First-principles data

At the r2SCAN meta-GGA level, O on the S site in stannite-type Cu2ZnSnS4 (substituted fraction x = 1/16) shows an energy of substitution of -0.43 eV.

According to HSE06 hybrid DFT, a neutral missing O atom (next to 1 Ru and 1 Sc) in Ba3ScRu2O9 (space group P-3m1) (calculated in a cell of 30 atoms) has a net spin magnetisation per cell of 2 Bohr magnetons and a maximum spin magnetic moment on a single atom of 1.914 Bohr magnetons.

According to HSE06 hybrid DFT, PtAg3 (space group P-6m2) (remark: doubtful: it includes the strain energy of another functional's geometry) has a formation energy from the elements of -0.03 eV per atom.

At the WC level, the (1 0 0) surface of BaPdP (space group I41md) (film thickness 10.9 Å) shows a N(E) within ~0.2 eV of E_F of 0.639 states/eV per atom.

According to HSE06 hybrid DFT, Sr3Al2Sn2 (space group Immm) (remark: doubtful: it includes the strain energy of another functional's geometry) has a formation energy from the elements of -0.57 eV per atom.

At the AK13 level, Bi substituting for Te (next to 1 Cd and 3 Mg) in Mg3Cd3S4Te2 (space group P3m1) (1 in 8) (remark: doubtful: the moment doesn't fit the electron count, so bands are partly filled on this k-mesh) shows a net spin magnetisation per cell of 0.833 Bohr magnetons and a maximum spin magnetic moment on a single atom of 0.347 Bohr magnetons.

At the r2SCAN meta-GGA level, Si on the Fe site in L12 Fe3Ge (substituted fraction x = 1/24) (remark: doubtful: it includes the strain energy of another functional's geometry) shows an energy of substitution of 1.77 eV.

According to HISS, Re3CdGe2 (space group P6/mmm) has a calculated energy gap of 0.00 eV.